Sb₄O₆I (C2/m); r2SCAN+rVV10; D(E_F) 0.25 per eV per atom